First-principles data

At the DFT (r2SCAN) level, PbBa [P-1] shows a ΘD (elastic) of 142.6 K.

According to r2SCAN-L, NbLaP2 [R-3m] has a DOS within ~0.2 eV of EF of 0.425 states/eV per atom and an average band velocity magnitude at EF of 3.697 10⁵ m/s.

At the PET-OMat-S+D3(BJ) (machine-learned potential) level, Au2SiSe3 [Cc] (remark: without LO-TO splitting) shows a top zone-centre optical mode of 442 cm^-1.

According to BEEF-vdW, Zn4Pb3Te7 [Cm] has a conduction-band effective mass of 0.73 m₀.

According to DFT (r2SCAN), CrZr6As2 [P-62m] (at p = 20 GPa) has a lattice parameter a of 7.226 angstrom, a lattice parameter c of 3.443 angstrom, a crystal density of 7.990 g/cm3, a nearest-neighbor distance averaged over all atoms of 2.647 angstrom, a distance from chromium to the closest atom in its first coordination shell of 2.496 angstrom and a maximum distance from Cr to its first-shell neighbors of 2.496 angstrom.

According to PBEsol+D3(BJ), HgCdSSe [P3m1] (under biaxial strain of -2.4% in the (0001) plane) has a cell volume per atom of 26 A^3/atom.

According to DFT (r2SCAN), AgCuPd6Ca8 [Fmm2] (under biaxial strain of -4.5% in the (100) plane) has a maximum distance from Cu to its first-shell neighbors of 2.491 angstrom and a perpendicular strain ε⊥ along the (100) normal of 5.422 %.

At the DFT (r2SCAN) level, LaV2O6 [C2/m] shows a crystal density of 4.108 g/cm3, a nearest-neighbor distance averaged over all atoms of 1.817 angstrom, a lattice parameter a of 10.69 angstrom, a b lattice parameter of 3.814 angstrom, a lattice parameter c of 6.929 angstrom and a conventional unit cell angle β of 105.4 deg.

According to DFT (r2SCAN), beta-tungstia [Pbcn] (+1.2% [001] uniaxial strain) (remark: doubtful) has a conduction-band effective mass of 0.43 m₀. Measurements on unstrained WO3 (P21/c) find an electron mass of 0.9 m_e (298 K, approximate value).

According to DFT (r2SCAN), Ti2HfO6 [C2/m] has an enthalpy of formation of -3.5 eV/atom.

At the SevenNet-l3i5 (machine-learned potential) level, Hf3ZrSe8 [R-3m] (remark: doubtful: it includes the strain energy of another functional's geometry) shows an enthalpy of formation of -1.3 eV/atom.

At the DFT (r2SCAN) level, PdNiAg2Cs2Se4 [Pmm2] shows a cell volume per atom of 29 A^3/atom.

According to mBJ, CsICl6 [R-3] (under biaxial strain of -4.5% in the (0001) plane) has a median energy of optical transitions of 5.327 eV.

At the HSEsol level, In3CuSr [I4mm] shows a bulk elastic modulus of 54 GPa.

At the DFT (r2SCAN) level, Al4InN4As [I-4] shows a crystal density of 4.431 g/cm3, a nearest-neighbor distance averaged over all atoms of 1.981 angstrom, a lattice parameter a of 7.409 angstrom, a lattice parameter c of 4.828 angstrom and a mean N-site bond distance (CN = 4) of 1.994 angstrom.

At the hybrid DFT (HSE06) level, CoRuGe2Si2 [R-3m] shows a DOS within ~0.2 eV of EF of 0.238 states/eV per atom.